DFT results

Compound, Symmetry, System, Functional, Remark, Result
monoclinic NiCo2CuSn4, "C2/m, no. 12", -, DFT-PBEsol, -, volume 16.9 Å³/atom
SrBi2S4, R-3m, R-3m order with 20% unlike pairs, r2SCAN+D3(BJ), -, density of states within about 0.4 eV of the Fermi level 0.568 states/eV per atom; energy relative to the R-3m order with 40% unlike pairs 197.9 meV/atom
antiperovskite Sr3GeO, "Pnma, no. 62", -, DFT-HSE06, "doubtful: the k-mesh, or the interpolation on it, may be too coarse", calculated band gap 0.86 eV
cubic CaSnS2, "Fd-3m, no. 227", -, DFT-r2SCAN, -, formation energy -1.38 eV/atom